Calculated properties

Nb3Si5As (space group C2, #5), (20-1) surface / DFT-r2SCAN / adsorption energy of intact H2 (r²SCAN): -0.52 eV
Sr3SiO5 (space group P4/ncc, #130), (100) surface / DFT-r2SCAN / adsorption energy of intact H2 (r²SCAN): -0.14 eV
NdMo6S8 (space group R-3, #148), (11-20) surface / DFT-r2SCAN / adsorption energy of intact H2 (r²SCAN): -0.35 eV
Y3AlBr3 (space group Pm-3m, #221), (100) surface / DFT-r2SCAN / adsorption energy of intact H2 (r²SCAN): -0.28 eV
CsV4O8 (space group Cm, #8), (010) surface / DFT-r2SCAN / adsorption energy of intact H2 (r²SCAN): -0.16 eV
MgTi3N4 (space group Cmmm, #65), (201) surface / DFT-r2SCAN / adsorption energy of intact H2 (r²SCAN): -0.07 eV
GaHf6N3 (space group P21/m, #11), (20-1) surface / DFT-r2SCAN / adsorption energy of intact H2 (r²SCAN): -0.39 eV
Ca2SnO4 (space group Pbam, #55), (101) surface / DFT-r2SCAN / adsorption energy of intact H2 (r²SCAN): -0.15 eV
YSc7O12 (space group C2/c, #15), (111) surface / DFT-r2SCAN / adsorption energy of intact H2 (r²SCAN): -0.14 eV
Li6Mg5Ni14Cu4Bi16 (space group R-3m, #166), (0001) surface / DFT-r2SCAN / adsorption energy of intact H2 (r²SCAN): -0.21 eV
Pd4PtCu4Zn (space group R3m, #160), (11-20) surface / DFT-r2SCAN / adsorption energy of intact H2 (r²SCAN): -0.34 eV
monoclinic InVO4 (space group C2/m), (110) surface / DFT-r2SCAN / adsorption energy of intact H2 (r²SCAN): -0.10 eV
ZnTaNbO6 (space group C2/m), (100) surface / DFT-r2SCAN / adsorption energy of intact H2 (r²SCAN): -0.17 eV
Ba8MgMn3O12 (space group Pm, #6), (011) surface / DFT-r2SCAN / adsorption energy of intact H2 (r²SCAN): -0.15 eV
Mg3N2 (space group Ia-3), (111) surface / DFT-r2SCAN / adsorption energy of intact H2 (r²SCAN): -0.07 eV
Na3SrNb4O12 (space group P42mc, #105), (001) surface / DFT-r2SCAN / adsorption energy of intact H2 (r²SCAN): -0.08 eV